We ran HSE on missing O atom near the interface of amorphous Al2O3 with amorphous InGa3Zn2O8 (5.1 Å into the amorphous Al2O3 from interface 2, total charge +2, reaction: H in the O vacancy + H on a nearby anion → the vacancy + H2) (remark: one path at one site in one model; the H2 is bound to the site; the reactants have a lower arrangement; not checked against measurements) and found that its E_a,fwd is 0.74 eV and its energy of reaction (final minus initial state) is 0.68 eV.

When a trivalent carbon defect bonded to three silicon atoms near the interface of SiO2 on the polar faces of 4H-SiC (0.8 Å into the 4H-SiC from interface 2, the C face, (000-1), of 4H-SiC against SiO2, total charge 0, reaction: C• + HF → C-F + H) is calculated with r²SCAN (remark: one path at one site in one model; not checked against measurements), the E_a,fwd is 2.71 eV, the activation energy of the reverse reaction is 0.73 eV and the energy of reaction (final minus initial state) is 1.98 eV.

We ran RPBE on a Si dangling bond (back-bonded to two Ge and one O) near the HfO2/SiO2/Si0.75Ge0.25(001) interface with Si0.75Ge0.25 strained to Si (0.4 Å into the Si0.75Ge0.25 from interface 4, the lower (001) face of Si0.75Ge0.25 against SiO2, total charge 0, reaction: Si• + H2 → Si-H + H) (remark: one path at one site in one model; the released atom ends up bonded, not free; the same calculation in HSE06 missed its lab check) and found that its E_a,fwd is 1.05 eV.

We ran RPBE on an O₂Si≡Si• centre near the SiO2/Si(110) interface (1.4 Å into the amorphous SiO2 from interface 1, total charge 0, reaction: Si• + H2 → Si-H + H) (remark: one path at one site in one model; the released atom ends up bonded, not free; the same calculation in HSE06 missed its lab check) and found that its E_a,fwd is 1.02 eV, its activation energy of the reverse reaction is 0.94 eV and its energy of reaction (final minus initial state) is 0.08 eV.

We ran r²SCAN on Al2O3/Si(001) interface with a nearby oxygen vacancy (0.2 Å into the amorphous Al2O3 from interface 1, the upper (001) face of Si against Al2O3, total charge 0, reaction: among the atoms of the O vacancy + H2, a step that breaks Si-Si, Al-O, O-Al, O-Al and H-H and forms Si-H, Si-H, Si-H and Al-H) (remark: one path at one site in one model; a more direct path may be much lower; not checked against measurements) and found that its E_a,fwd is 1.73 eV and its activation energy of the reverse reaction is 1.20 eV.

We ran r²SCAN on an O vacancy near the interface of amorphous Al2O3 on amorphous InGaZn4O7 (6.4 Å into the amorphous InGaZn4O7 from interface 1, total charge 0, reaction: the O vacancy + H2 → 2 H on its cations) (remark: one path at one site in one model; not checked against measurements) and found that its E_a,fwd is 0.93 eV, its activation energy of the reverse reaction is 1.21 eV and its energy of reaction (final minus initial state) is -0.28 eV.

We ran r²SCAN on a near-interface N dangling bond back-bonded to two Si for Si3N4 on polar Al0.25Ga0.75N faces (3.3 Å into the amorphous Si3N4 from interface 2, the N face, (000-1), of Al0.25Ga0.75N against Si3N4, total charge +1, reaction: N-H + H on an anion → bare N + H2) (remark: one path at one site in one model; a lower spin state wasn't relaxed; not checked against measurements) and found that its E_a,fwd is 5.13 eV.

We ran RPBE on model 2 of the a-SiO2/a-InGaZnO4 interface with a nearby oxygen vacancy (5.4 Å into the amorphous SiO2 from interface 1, total charge 0, reaction: Si-Si + NH3 → Si-NH2 + H-Si) (remark: one path at one site in one model; not checked against measurements) and found that its E_a,fwd is 2.21 eV, its activation energy of the reverse reaction is 1.67 eV and its energy of reaction (final minus initial state) is 0.54 eV.

We ran HSE on a Si dangling bond (backed by three Si, a model of the Pb1 centre) near the interface of Si4O5N2 layer on Si(001) (1.0 Å into the Si from interface 2, total charge 0, reaction: Si-H + H2O → Si-OH + H2) (remark: one path at one site in one model; the bonds that change differ from those named; not checked against measurements) and found that its E_a,fwd is 1.95 eV.

We ran HISS on an N dangling bond (backed by three Ga) near the interface of Si3N4 on the polar faces of GaN (1.0 Å into the GaN from interface 2, the N face, (000-1), of GaN against Si3N4, total charge 0, reaction: among the atoms of N• + H2, a step that breaks N-Si and forms N-H and Si-N) (remark: one path at one site in one model; a more direct path may be much lower; the dangling bond's spin starts on another atom; not checked against measurements) and found that its E_a,fwd is 1.08 eV.

When missing O atom near the interface of amorphous HfO2 with amorphous Al2O3 (1.9 Å into the amorphous HfO2 from interface 1, total charge 0, reaction: the O vacancy + H2 → 2 H on its cations) is calculated with HSE (remark: one path at one site in one model; not checked against measurements), the E_a,fwd is 0.11 eV, the activation energy of the reverse reaction is 1.38 eV and the energy of reaction (final minus initial state) is -1.27 eV.

When a regular Si-O bond near the interface of orthorhombic Hf0.5Zr0.5O2(100) on amorphous SiO2 (0.6 Å into the amorphous SiO2 from interface 1, total charge 0, reaction: Si-O + H2 → Si-H + H-O) is calculated with HISS (remark: one path at one site in one model; may include a change elsewhere in the stack; not checked against measurements), the E_a,fwd is 2.82 eV, the activation energy of the reverse reaction is 0.68 eV and the energy of reaction (final minus initial state) is 2.14 eV.